DFT results

Task: estimate the DD-r2SCAN result for substitutional beryllium on the hafnium site in monoclinic HfO2 in P2_1/c (spin state with total moment 1 μB for defect charge -1 and 0 μB for defect charge -2) (remark: it has rearranged away from the named sites; one charge is never the lowest (negative U); the host also self-traps holes; from an extrapolated curve; such barriers missed their lab check, and real ones can be far lower).
Answer: ΔE_b for hole capture, q = -2 (classical, from potential energy curves along the configuration coordinate) 0.01 eV and Marcus hole-capture barrier, q = -2 0.00 eV

Task: estimate the DFT-HSE06 result for interstitial Mo in wurtzite GaN in P63mc (net spin 2 μB at charge +2 and 1 μB at charge +1) (remark: the carrier changes its orbital on the way; from an extrapolated curve; such barriers missed their lab check, and real ones can be far lower).
Answer: classical electron trapping barrier from configuration-coordinate potential energy curves, defect charge +2 before capture 0.01 eV

Task: estimate the DFT-HSE06 result for substitutional germanium on the zirconium site in monoclinic ZrO2 (spin state with total moment 1 μB for defect charge -1 and 0 μB for defect charge -2) (remark: one charge is never the lowest (negative U); such barriers missed their lab check, and real ones can be far lower).
Answer: classical electron trapping barrier from configuration-coordinate potential energy curves, defect charge -1 before capture 0.13 eV and Marcus-theory energy barrier to electron capture, initial charge -1 0.09 eV

Q: What does HISS give for an interstitial rhodium atom in β-Si3N4 in P6_3/m (spin state with total moment 0 μB for defect charge -1 and 1 μB for defect charge -2) (remark: one charge is never the lowest (negative U); such barriers missed their lab check, and real ones can be far lower)?
A: The classical electron trapping barrier from configuration-coordinate potential energy curves, defect charge -1 before capture is 0.18 eV.

Q: What does DD-r2SCAN give for a lanthanum vacancy in hexagonal La2O3 (spin state with total moment 1 μB for defect charge -2 and 0 μB for defect charge -3) (remark: one charge is never the lowest (negative U); the host also self-traps holes; from an extrapolated curve; such barriers missed their lab check, and real ones can be far lower)?
A: The ΔE_b for hole capture, q = -3 (classical, from potential energy curves along the configuration coordinate) is 0.01 eV and the Marcus hole-capture barrier, q = -3 is 0.00 eV.

Q: What does HISS give for Zn on Al's site in wurtzite AlN in P63mc (net spin 2 μB at charge +1 and 1 μB at charge 0) (remark: such barriers missed their lab check, and real ones can be far lower)?
A: The ΔE_b for hole capture, q = 0 (classical, from potential energy curves along the configuration coordinate) is 0.03 eV and the Marcus hole-capture barrier, q = 0 is 0.04 eV.

Task: estimate the HISS result for an oxygen vacancy in cubic Y2O3 in Ia-3 (spin state with total moment 1 μB for defect charge +1 and 0 μB for defect charge 0) (remark: such barriers missed their lab check, and real ones can be far lower).
Answer: classical electron trapping barrier from configuration-coordinate potential energy curves, defect charge +1 before capture 0.22 eV and Marcus-theory energy barrier to electron capture, initial charge +1 0.19 eV

Task: estimate the DFT-r2SCAN result for substitutional osmium on the gallium site in InGaZnO4 in P2/m (cation-ordered structure, total magnetic moment 1 μB for q = +2 and 0 μB for q = +1) (remark: the spin is unsure; such barriers missed their lab check, and real ones can be far lower).
Answer: classical electron trapping barrier from configuration-coordinate potential energy curves, defect charge +2 before capture 0.02 eV, Marcus-theory energy barrier to electron capture, initial charge +2 0.02 eV, ΔE_b for hole capture, q = +1 (classical, from potential energy curves along the configuration coordinate) 0.07 eV and Marcus hole-capture barrier, q = +1 0.07 eV

Q: What does DD-r2SCAN give for the vacancy-indium pair (V_Si–In_Si) in c-Si (spin state with total moment 2 μB for defect charge -1 and 1 μB for defect charge -2) (remark: it has rearranged away from the named sites; the spin is unsure; such barriers missed their lab check, and real ones can be far lower)?
A: The classical electron trapping barrier from configuration-coordinate potential energy curves, defect charge -1 before capture is 0.00 eV and the Marcus-theory energy barrier to electron capture, initial charge -1 is 0.00 eV.

Q: What does DFT-HSE06 give for a silicon vacancy in quartz (SiO2) in P3_221 (total magnetic moment 1 μB for q = -1 and 0 μB for q = -2, metastable configuration at q = -2) (remark: one charge is never the lowest (negative U); one vibration describes it poorly; such barriers missed their lab check, and real ones can be far lower)?
A: The classical electron trapping barrier from configuration-coordinate potential energy curves, defect charge -1 before capture is 1.02 eV, the Marcus-theory energy barrier to electron capture, initial charge -1 is 0.81 eV and the Marcus hole-capture barrier, q = -2 is 1.50 eV.

Q: What does DFT-r2SCAN give for the carbon self-interstitial in 4H-SiC (total magnetic moment 2 μB for q = 0 and 1 μB for q = -1, metastable configuration at q = -1) (remark: the spin is unsure; such barriers missed their lab check, and real ones can be far lower)?
A: The classical electron trapping barrier from configuration-coordinate potential energy curves, defect charge 0 before capture is 0.01 eV and the Marcus-theory energy barrier to electron capture, initial charge 0 is 0.01 eV.

Q: What does DD-r2SCAN give for the silicon-nitrogen pair (Si_Ge–N_Ge) in diamond-cubic Ge (spin state with total moment 0 μB for defect charge +1 and 1 μB for defect charge 0) (remark: a lower electronic state was found; one charge would lose its carrier to a band; such barriers missed their lab check, and real ones can be far lower)?
A: The ΔE_b for hole capture, q = 0 (classical, from potential energy curves along the configuration coordinate) is 0.14 eV and the Marcus hole-capture barrier, q = 0 is 0.07 eV.

Task: estimate the HISS result for Cr on In's site in bixbyite In2O3 in Ia-3 (on the In site with 6 O neighbours at a mean 2.18 Å, net spin 2 μB at charge +1 and 3 μB at charge 0, in a metastable form at charge +1) (remark: the host also self-traps holes; from an extrapolated curve; such barriers missed their lab check, and real ones can be far lower).
Answer: ΔE_b for hole capture, q = 0 (classical, from potential energy curves along the configuration coordinate) 0.00 eV

Task: estimate the DFT-r2SCAN result for Co on Si's site in zinc-blende SiGe in F-43m (an ordered alloy, net spin 2 μB at charge -1 and 3 μB at charge -2) (remark: such barriers missed their lab check, and real ones can be far lower).
Answer: classical electron trapping barrier from configuration-coordinate potential energy curves, defect charge -1 before capture 0.04 eV, Marcus-theory energy barrier to electron capture, initial charge -1 0.06 eV and Marcus hole-capture barrier, q = -2 0.96 eV

Task: estimate the HISS result for substitutional yttrium on the hafnium site in HfZrO4 in Pc (spin state with total moment 1 μB for defect charge 0 and 0 μB for defect charge -1) (remark: the same atoms are lower as another defect; the host also self-traps holes; from an extrapolated curve; such barriers missed their lab check, and real ones can be far lower).
Answer: ΔE_b for hole capture, q = -1 (classical, from potential energy curves along the configuration coordinate) 0.01 eV and Marcus hole-capture barrier, q = -1 0.02 eV

Task: estimate the DD-r2SCAN result for substitutional carbon on the oxygen site in β-Ga2O3 in C2/m (3-coordinate O site, mean O–Ga bond length 1.91 Å, spin-only moments 0 μB (charge +2) and 1 μB (charge +1), charge +1 in a higher-lying local minimum) (remark: one charge is never the lowest (negative U); the host also self-traps holes; such barriers missed their lab check, and real ones can be far lower).
Answer: ΔE_b for hole capture, q = +1 (classical, from potential energy curves along the configuration coordinate) 0.72 eV and Marcus hole-capture barrier, q = +1 0.71 eV

Task: estimate the HISS result for an interstitial carbon atom in alpha-Al2O3 in R-3c (total magnetic moment 1 μB for q = +1 and 0 μB for q = 0, metastable configuration at q = +1) (remark: one charge is never the lowest (negative U); such barriers missed their lab check, and real ones can be far lower).
Answer: classical electron trapping barrier from configuration-coordinate potential energy curves, defect charge +1 before capture 1.98 eV, Marcus-theory energy barrier to electron capture, initial charge +1 2.01 eV, ΔE_b for hole capture, q = 0 (classical, from potential energy curves along the configuration coordinate) 1.39 eV and Marcus hole-capture barrier, q = 0 1.15 eV